crystal, case, theory, remark, ²⁵Mg Fermi contact term a_iso [MHz], ²⁵Mg axial hyperfine parameter b (A∥ = a + 2b) [MHz]
rock-salt MgO, "Li_Mg, charge 0, spin 1/2, about C4v symmetry, nucleus: Mg with 6 O at 2.01 to 2.21 Å, 2.21 Å from the atom with the most spin", HSE06, "HSE06, which gave the structure, may spread the hole too far; the isotropic part lacks core polarization", 6.26, -0.64